r²SCAN run on FeNa3O4 [Pmn2_1, No. 31] finished: mass per unit volume = 3.14 g/cc, decomposition energy (negative if stable) = 35 meV/atom, cohesive energy of the solid = 3.99 eV/atom
r²SCAN+U fit to orders run on VFe2O5 [P4_122, No. 91], transition: Néel finished: T_N^MF (total-energy mapping) = 412 K, paramagnetic Curie temperature θ_p by total-energy mapping of magnetic orders = -163 K, spin-wave bandwidth from exchange constants fitted to magnetic orderings = 59 meV, spin-wave velocity (total-energy mapping) = 15.0 km s⁻¹
r²SCAN run on V4LiO5 [Immm, No. 71] finished: average volume per atom = 9.3 Å^3/atom
r²SCAN run on ReBaO3 [Pm-3m, No. 221] finished: site magnetic moment (max.) = 1.18 Bohr magnetons, saturation magnetic polarisation J_s = 0.00 T, energy change from FM to the most stable non-FM ordering = -409 meV per magnetic atom
r²SCAN+rVV10 run on HgCd3 [R-3m] finished: average volume per atom = 21.8 Å^3/atom
r²SCAN run on CoCuF6 [Pnn2, No. 34] finished: average volume per atom = 10.6 Å^3/atom
GGA-PBE run on GdSrLiTe3 [Cmcm, No. 63] finished: calculated band gap E_g = 0.84 eV
GGA-PBE run on NaBeAs [P63/mmc] finished: E_form = -0.40 eV/atom